First-principles data

According to PBEsol, a sheet of Mo4TeSe2S5 has a calculated bandgap energy of 1.61 eV. According to PBEsol, VZnO3(001) [P-1] (d_slab = 15.0 Å) has a calculated bandgap energy of 0.20 eV. According to SG4, PtCu2Al [C2/m] has an electronic DOS in a window of about ±0.2 eV centered on the Fermi energy of 0.296 states/eV per atom and a Fermi-surface average of v_F of 8.268 10⁵ m/s. At the PBEsol level, a neutral v_Li center in GaCd2LiS4 [I-42m] (32-atom supercell, elemental reference states) shows a formation energy of 3.67 eV. At the PET-MAD-S 1.6+D3(BJ) (machine-learned potential) level, CuLuBaS3 [Cmcm] shows a cell volume per atom of 21.9 A^3/atom. According to MACE-MPA-0 (machine-learned potential), Co4PtNi [Pmm2] has a cell volume per atom of 11.9 A^3/atom. At the BEEF-vdW level, Ga6Mn5(010) [Immm] (d_slab = 9.2 Å) (remark: doubtful: it includes the strain energy of another functional's geometry) shows a γ_surf of 1.50 J m-2. According to PBEsol+DMFT, Pd substituting for Al in B2 RuAl [Pm-3m] (1 in 16) has a largest lasting magnetic moment of any d shell in the paramagnetic regime of 0.145 Bohr magnetons and a largest instantaneous d-shell magnetic moment of 1.439 Bohr magnetons. At the r²SCAN level, a Pb_Ag center (site 3 of 3) in Al3ZnAg4Ca2 [P-4m2] (1/16 substitution) shows an electronic DOS in a window of about ±0.4 eV centered on the Fermi energy of 0.454 states/eV per atom. According to PBEsol, N substituting for O in Mg2HfO4 [Fd-3m] (3.12% N) has a net magnetic moment of the simulation cell (spin only) of 0.998 Bohr magnetons and a maximum local spin moment of 0.481 Bohr magnetons. At the PBEsol level, a free-standing 2D crystal of PtHf3S8 shows an E_vac − E_VBM of 6.10 eV. According to r²SCAN, La2Sb(001) [Pnma] (d_slab = 21.0 Å) has an electronic DOS in a window of about ±0.2 eV centered on the Fermi energy of 1.105 states/eV per atom.